Simulation summary

crystal & space group & system & functional & remark & result \\
\hline
scandium neptunium oxide Sc2NpO6 & P42/mnm & - & DFT (r2SCAN) & - & modulus of elasticity in shear 73 GPa; Young's modulus of elasticity 192 GPa \\
copper manganese oxide Cu2Mn3O8 & C2/m & - & DFT (r2SCAN) & the crystal is unstable & ΔE for O2 release 1.90 eV per molecule \\
intermetallic Hf4AgZn & P4/mmm & - & DFT (r2SCAN) & - & modulus of elasticity in shear 64 GPa; Young's modulus of elasticity 164 GPa \\
InB3O6 & C2 & - & hybrid DFT (HSE06) & - & bulk modulus K at the HSE06 level 101 GPa; HSE06 shear modulus G 24 GPa; E (HSE06) 67 GPa \\
Ti2CN & R-3m & (10-14) surface & BEEF-vdW, on RPBE's structures & - & ΔE_ads of O* (DFT, BEEF-vdW) 0.05 eV \\
Sn7Ge16WO48 & C2 & (021) surface & DFT (r2SCAN) & - & surface energy σ 0.88 J/m^2 \\
intermetallic NaAgBi & P-6m2 & - & DFT (r2SCAN) & with spin-orbit coupling & E_compound − E_competing phases 55 meV per atom \\
HfNi6Si4 & R-3m & neutral Ni vacancy & DFT (r2SCAN) & - & change in total cell magnetization due to one vacancy -0.96 μB \\
Ga3GeCN3 & Pm & - & hybrid DFT (HSE06) & - & E_f -0.29 eV/atom \\
ordered GeTe0.75S0.25 (11-1) & P2/c & - & r2SCAN+rVV10 & - & surface energy σ 0.34 J/m^2 \\
lanthanum niobium oxide La6NbO12 & R-3 & - & DFT (r2SCAN) & with most of the surface rearranged & elongation of the Wulff polyhedron 1.31; degree of flatness of the equilibrium particle shape 1; percentage area of the main crystallographic form in the equilibrium habit 84 %; Wulff-averaged surface energy 0.54 J/m^2; formation energy of a 5 nm nanoparticle -3.407 eV/atom; sphericity of the Wulff shape 0.83 \\
GdTeI & Pmmn & - & DFT (r2SCAN) & - & density 5.53 g cm⁻³; E_compound − E_competing phases 1 meV per atom; E_coh 4.16 eV/atom \\